{"formula": "TiGeO3", "sg": "R-3, no. 148", "xc": "r2SCAN", "hydrogenic acceptor level depth EA − EV [meV]": 27.5, "acceptor Bohr radius [Å]": 13.0, "total (electronic + ionic) dielectric constant ε0 for screening of a point charge": 20.8}
{"formula": "SrCo2GeN(112) slab", "sg": "Cmcm, no. 63", "xc": "r2SCAN", "r²SCAN adsorption energy of OH [eV]": -1.32, "Cl adsorption energy (r2SCAN) [eV]": -2.25, "r2SCAN adsorption energy of Cl relative to that of OH [eV]": -0.93}
{"formula": "KGd3O2NBr3", "sg": "Fmmm, no. 69", "xc": "r²SCAN+rVV10", "atomic volume [Å³/atom]": 23.6}
{"formula": "Mg11BeSnSi11As24(12-2) slab", "sg": "P1, no. 1", "xc": "r2SCAN", "surface energy σ [J/m^2]": 0.73}
{"formula": "TiAs2O5", "sg": "C2", "xc": "HSE06", "magnetic moment [μB/atom]": 0.00}
{"formula": "LaNiZn", "sg": "P-62m, no. 189", "xc": "PBEsol", "crystal density [g cm⁻³]": 7.67, "electronic DOS g(EF) [per eV per atom]": 0.73}
{"formula": "YZr2O5Cl", "sg": "P21/c, no. 14", "xc": "r²SCAN+rVV10", "atomic volume [Å³/atom]": 13.5}
{"formula": "FeNi9Ga2", "sg": "P-3m1", "xc": "r2SCAN", "enthalpy of formation [eV atom⁻¹]": -0.22}
{"formula": "MgInO(PO4)", "sg": "Pnnm", "xc": "r²SCAN+rVV10", "G-modulus [GPa]": 46, "modulus of elasticity [GPa]": 116}
{"formula": "TiGeF6", "sg": "P1, no. 1", "xc": "evGW0", "theoretical bandgap [eV]": 7.91}
{"formula": "BiScO4", "sg": "P2/c", "xc": "r²SCAN+rVV10", "atomic volume [Å³/atom]": 14.4}
{"formula": "V6C5", "sg": "P3112", "xc": "r2SCAN", "crystal density [g cm⁻³]": 5.69, "formation energy ΔEcp relative to the most competing phases [meV/atom]": -25, "atomisation energy per atom [eV atom⁻¹]": 6.67, "electronic DOS g(EF) [per eV per atom]": 0.51}
{"formula": "Ni6Pd5Ge6", "sg": "Amm2, no. 38", "xc": "r2SCAN", "K0 [GPa]": 162}
{"formula": "SnGe3Si", "sg": "Cm, no. 8", "xc": "r²SCANh", "atomic volume [Å³/atom]": 24.6}
{"formula": "Mg3SiSe", "sg": "R-3m, no. 166", "xc": "r²SCAN+rVV10", "G-modulus [GPa]": 30, "modulus of elasticity [GPa]": 74}
{"formula": "Sr4Ce4O11(O2)", "sg": "P1, no. 1", "xc": "r2SCAN", "crystal density [g cm⁻³]": 5.69, "formation energy ΔEcp relative to the most competing phases [meV/atom]": 51, "atomisation energy per atom [eV atom⁻¹]": 6.10}
{"formula": "Mo2GaB2", "sg": "Pmmn, no. 59", "xc": "PBEsol", "magnetic moment [μB/atom]": 0.00}
{"formula": "HfW2O6", "sg": "Pnma", "xc": "r2SCAN", "magnetic moment [μB/atom]": 0.00}
{"formula": "Hf5Ir2Cu3AlSn4", "sg": "Imm2, no. 44", "xc": "r2SCAN", "crystal density [g cm⁻³]": 10.95, "formation energy ΔEcp relative to the most competing phases [meV/atom]": 16, "atomisation energy per atom [eV atom⁻¹]": 5.52}
{"formula": "SrGeSF", "sg": "R-3m, no. 166", "xc": "r2SCAN", "G-modulus [GPa]": 28, "modulus of elasticity [GPa]": 72}
{"formula": "Tl2CuVSe4", "sg": "C2", "xc": "an optimally tuned hybrid with spin-orbit coupling", "theoretical bandgap [eV]": 1.26}
{"formula": "ZnScGaO4", "sg": "P2/m, no. 10", "xc": "r2SCAN", "self-trapping energy of the hole polaron [eV]": 0.47, "depth of the in-gap state of the self-trapped hole [eV]": 1.25}
{"formula": "tungsten sulfoselenide (WSeS)", "sg": "P-3m1, no. 164", "xc": "r²SCAN+rVV10", "atomic volume [Å³/atom]": 19.4}
{"formula": "TlAsO2", "sg": "Pbcm, no. 57", "xc": "an optimally tuned hybrid (PBE-based, with a spin-orbit correction)", "theoretical energy difference ΔEg between the smallest direct and fundamental band gaps using the optimally tuned (OT) hybrid [eV]": 0.00}
{"formula": "CaBi2O6", "sg": "P-31m, no. 162", "xc": "r²SCAN, averaged at 300 K, over all directions", "avg. mh* [mₑ]": 5.02}
{"formula": "rubidium stannate (Rb2SnO3)", "sg": "Cmcm, no. 63", "xc": "HSE06", "magnetic moment [μB/atom]": 0.00}
{"formula": "AcSnGe(103) slab", "sg": "I41md, no. 109", "xc": "r2SCAN", "surface energy σ [J/m^2]": 0.56}
{"formula": "Y3BiO6", "sg": "Ia-3, no. 206", "xc": "DD-RSH-CAM with spin-orbit coupling", "theoretical bandgap [eV]": 4.10}
{"formula": "Fe9O10(001) slab", "sg": "P-1, no. 2", "xc": "r²SCAN+U", "surface energy σ [J/m^2]": 0.14}
{"formula": "Ta3Ga7Al2", "sg": "C2/m, no. 12", "xc": "r2SCAN", "K0 [GPa]": 145}
{"formula": "Mn9Al", "sg": "P4/m, no. 83", "xc": "r2SCAN", "surface energy of the most stable facet and termination [J/m^2]": 1.90, "electron work function for the energetically most favorable surface orientation and termination [eV]": 4.14, "top-view Al coverage of the most stable facet [%]": 57}
{"formula": "Ni2RhSi6", "sg": "Immm", "xc": "r2SCAN", "atomic volume [Å³/atom]": 13.6}